First-principles data

According to RPBE//rev-vdW-DF2, the reaction MoH2Cp2* + H* → MoHCp2* + H2* on Mo/N-terminated β-Mo2N(001) (remark: this method puts whole depositions too far uphill; an adsorbate's ring lies on the surface, and has nearly left its metal) has a reaction energy with each species adsorbed separately of 0.60 eV.
At the optB88-vdW//rev-vdW-DF2 level, the dissociation of adsorbed CH<sub>3</sub>CH into adsorbed CH<sub>3</sub>C and H on Ir(100) (remark: not checked against measurements) shows a reaction energy with each species adsorbed separately of -0.70 eV.
According to rev-vdW-DF2, SiH<sub>2</sub>I<sub>2</sub>* dissociation to SiH<sub>2</sub>I* + I* on the (110) face of Si-terminated Mo<sub>3</sub>Si carrying 3.7 N(CH<sub>3</sub>)<sub>2</sub> per nm² (surface cell area 1.35 nm²) (remark: not checked against measurements; the layer rearranges into a higher form than its reference, and a lower one may exist; the search may have missed a lower arrangement of the layer) has a reaction energy with each species adsorbed separately of -0.56 eV.
According to RPBE//rev-vdW-DF2, the elementary step CF<sub>3</sub>C(O)CC(CF)O* → CC(O)CC(CF<sub>3</sub>)O* + F* on the Al/Cu-terminated θ-CuAl<sub>2</sub>(101) surface (remark: not checked against measurements) has a reaction energy with each species adsorbed separately of -2.13 eV.